First-principles data

At the transition-state theory on HSE06-D3(BJ)//r2SCAN+rVV10 with a CCSD(T) cluster correction level, the etch step (*O)3Si(OH) + HF(g) + HF(g) → (*O)2SiF(OH) + *OH + HF(g) (HF breaking the Si-O back bond, with a second HF as the proton's relay) on a-SiO₂ with 2.1 OSiMe3/nm² and 2.1 OH/nm² (at the Si that starts bonded to O at 1.60, O at 1.61, O at 1.62 and O at 1.65 Å, whose 1.60 Å bond breaks, 1.45 nm² cell) (remark: r2SCAN+rVV10 missed its lab check on barriers; a higher saddle may lie on the way; one patch of a glass that a learned potential made; one site of one small amorphous model) shows a log₁₀[k(25 °C)/s⁻¹] for reaction from the adsorbed complex of -16.0, a log₁₀[k(250 °C)/s⁻¹] for reaction from the adsorbed complex of -4.5 and a log₁₀[k(600 °C)/s⁻¹] for reaction from the adsorbed complex of 1.6.
According to transition-state theory on ωB97M-V//r2SCAN+rVV10 with a CCSD(T) cluster correction, the reaction N-Si(SiCl3)Cl2* + N2H4 → N-Si(SiCl3)Cl(NHNH2)* + HCl (co-reactant's ligand exchange; following N-H* + Si2Cl6 → N-Si(SiCl3)Cl2* + HCl; the grafted Si is bonded to one NH of the surface; SiCl3 = trichlorosilyl) on (0001) surface of β-Si₃N₄ covered by 6.0 NH₂ and 6.0 NH per nm² (1.50 nm² cell) (remark: r2SCAN+rVV10 missed its lab check on barriers; a higher saddle may lie on the way; the products lie above the transition state) has a lg(k/s⁻¹), adsorbed state → TS, at 300 °C of 6.9 and a lg(k/s⁻¹), adsorbed state → TS, at 400 °C of 8.0.
According to transition-state theory on HSE06-D3(BJ)//r2SCAN+rVV10, the etch step (*Ge)2(*GeH)Si(OH) + HF(g) + HF(g) → (*Ge)2(*GeH)SiF + HF(g) + H2O(g) (HF replacing OH, with a second HF as the proton's relay) on (100) surface of Si₀.₅Ge₀.₅ whose dimers each carry OH on silicon and H on germanium, on alternate sides of the row (at the Si that starts bonded to O at 1.66, Ge at 2.39, Ge at 2.39 and Ge at 2.46 Å, whose 1.66 Å bond breaks, 1.22 nm² cell) (remark: r2SCAN+rVV10 missed its lab check on barriers; one random arrangement of the alloy) has a log₁₀[k(25 °C)/s⁻¹] for reaction from the adsorbed complex of -5.7, a log₁₀[k(250 °C)/s⁻¹] for reaction from the adsorbed complex of 1.9 and a log₁₀[k(600 °C)/s⁻¹] for reaction from the adsorbed complex of 5.9.
According to transition-state theory on rev-vdW-DF2//r2SCAN+rVV10, the reaction ZnEt* → Zn* + Et* (further dissociation; following ZnEt2 → ZnEt* + Et*; the grafted Zn is bonded to one Ge of the surface) on bare Ge(100)-p(2×2), buckled-dimer reconstruction (1.28 nm² cell) (remark: not checked against measurements) has a decadic logarithm of the kinetic constant for passing over the barrier, k in s⁻¹, at 100 °C of 5.6, a decadic logarithm of the kinetic constant for passing over the barrier, k in s⁻¹, at 200 °C of 7.0, a decadic logarithm of the kinetic constant for passing over the barrier, k in s⁻¹, at 300 °C of 7.9 and a decadic logarithm of the kinetic constant for passing over the barrier, k in s⁻¹, at 400 °C of 8.5.
At the transition-state theory on r2SCAN+rVV10 level, the reaction Si(SiH3)4(g) + H* → Si(SiH3)3* + SiH4(g) (exchange with a surface group; the two bonds swap partners) at a surface Si atom on H/Si(001)-(2×1) surface (2.36 nm² cell) (remark: not checked against measurements) shows a log10(kf/s⁻¹) at 400 °C starting from the adsorbed pre-reaction complex of -7.4, a log10(kf/s⁻¹) at 600 °C starting from the adsorbed pre-reaction complex of -2.9, a log10(kf/s⁻¹) at 800 °C starting from the adsorbed pre-reaction complex of -0.1 and a log10(kf/s⁻¹) at 1000 °C starting from the adsorbed pre-reaction complex of 1.9.